DFT results

- MgK₂SiO₄ (space group Pca2₁, #29): HSE calculated band gap 5.8 eV
- Ru3AuAl4 (space group Pmmm), (001) surface: r²SCAN specific surface energy 2.0 J/m^2
- MoSrN₂ (space group P6₃/mmc, #194): r²SCAN net magnetic moment μ 0.0 μ_B/atom
- Ag2CdSiS4 (space group I-42m): HSE06+D3 atomic volume 22 Å3/atom
- GaMn₂TiC₂ (space group P6₃/mmc, #194): r²SCAN atomic volume 11 Å3/atom
- Cu8Ti15NbO40 (space group P1): HSE maximum local magnetic moment 0.77 μ_B, magnetisation μ0M 0.05 T, lowest energy among non-FM spin configurations, referenced to FM -2 meV per magnetic atom
- Bi₈GeSi₇O₂₈ (space group Cm, #8): r2SCANh net magnetic moment μ 0.0 μ_B/atom
- HgV2O6 (space group Pbcn), (010) surface: r²SCAN specific surface energy 0.3 J/m^2
- AuGd₃O₆ (space group P1̄, #2): HSE calculated band gap 3.5 eV
- rock-salt HfN (space group Fm-3m), dilute Cu solute: r²SCAN enthalpy of dissolution per Cu atom 2.11 eV, E_sol(Cu) at the solubility limit 2.11 eV, ΔV_rel(Cu) -0.7 Å³, heat of solution at saturation minus that from the element 0.00 eV
- CoFe₆Ge (space group P4/mmm, #123): r²SCAN compression modulus 165 GPa
- Bi₃AsTe₆ (space group P2₁/m, #11): r2SCAN+rVV10 formation energy -0.1 eV/atom
- Zn₇CaO₈ (space group Cm, #8): HSE volumetric mass density 5.18 g/cm³, energy above the convex hull of competing phases 42 meV/atom
- MnGe₂Se₄ (space group R3̄m, #166): r2SCAN+U+rVV10 net magnetic moment μ 0.0 μ_B/atom
- Tl2TiGe3O9 (space group P63/m), neutral O vacancy: HSE vacancy-induced change in total magnetic moment 0.00 μ_B
- Ta₃ScNa₆Si₆O₂₄ (space group P1, #1): r2SCAN+rVV10 elastic shear modulus 63 GPa, tensile modulus 158 GPa
- Mg3Ag4 (space group I4/mmm): r²SCAN elastic shear modulus 28 GPa, tensile modulus 74 GPa
- trigonal GeSb₄Te₇: HSE calculated minimum direct energy gap 0.59 eV, calculated band-gap energy (incl. SOC) 0.15 eV [experiment: GeSb4Te7 (amorphous): optical gap 0.5 eV (film, optical transmission)]
- W3P (space group I-42m): r²SCAN compression modulus 309 GPa
- SrGeSe₂ (space group Pmc2₁, #26): the study of doping limits (r2SCAN, against HSE06's band edges) n-type doping limit below the CBM -0.065 eV, p-type pinning energy relative to the VBM -0.05 eV
- GaSiO3 (space group P1): r²SCAN elastic shear modulus 24 GPa, tensile modulus 59 GPa
- CrTiAs₂(101̄0) surface (space group P3̄m1, #164): r²SCAN ΔE_H* (r2SCAN) -0.338 eV
- ZrGe₂O₆ (space group P3̄1m, #162): LDA elastic shear modulus 124 GPa, tensile modulus 317 GPa
- La8Ga2Ti2O19 (space group Pm): HSE calculated band gap 4.0 eV